Calculated properties

clean (110) surface of molybdenum in comparison with amorphous TiO2 bearing 4.1 OH per square nanometer, initial uptake of Mo(CO)6 with no inhibitor, precursor at 10 Pa
functional: transition-state theory on optB88-vdW//r²SCAN+rVV10 (no better than guessing on published processes)
remark: r2SCAN+rVV10 missed its lab check on sticking probabilities; first steps on ideal surfaces, not a film's selectivity; one patch of a glass that a learned potential made; this approach missed its lab check on selectivity; uptake on Mo(110) may be too high
log10 of the uptake rate ratio of Mo(110) to TiO2 at 150 °C: 11.1
log10 of the uptake rate ratio of Mo(110) to TiO2 at 250 °C: 9.8
log10 of the uptake rate ratio of Mo(110) to TiO2 at 350 °C: 8.9